First-principles data

Zr8W (I4/mmm), -0.5% (001) biaxial strain by r2SCAN meta-GGA => εzz (z normal to the (001) plane) 0.669 %
Li8Zn (I4/mmm) by AM05 (remark: doubtful: the k-mesh, or the interpolation on it, may be too coarse) => density of states N(E) averaged over approximately EF ± 0.2 eV 0.415 states/eV per atom